Crystal, Space group, Functional, Computed smallest direct gap [eV]
Cu(NH3)2CO3, "P21/c, no. 14", HSE06, 3.89